Simulation summary

With hybrid DFT (HSE06), we obtain for AsOYZn (#129) a CBM effective mass of 0.29 mₑ.

With DFT (PBEsol), we obtain for GdHO (#166) (remark: doubtful) a CBM effective mass of 4.01 mₑ.

Calculations on carbon dioxide (CO₂) (#136) (at 1.5 GPa) with sX-LDA yield a CBM effective mass of 0.66 mₑ.

Calculations on BaBiNaZn (#216) with DFT (LDA) (remark: doubtful) yield a CBM effective mass of 0.18 mₑ.